DFT results

When Au2PTe3I2 (space group Pm) (+2% equibiaxial strain in (001), other strain components zero) is calculated with DFT (PBE), the ⟨d_NN⟩ is 2.834 Å, the shortest Te nearest-neighbour distance is 2.543 Å and the first-shell Te bond distance (max.) is 2.840 Å.

We ran SevenNet-0 (machine-learned potential) on CsTaTe3 (space group P63/mmc) and found that its lowest zone-center optical phonon frequency (negative if imaginary) is -38.52 1/cm.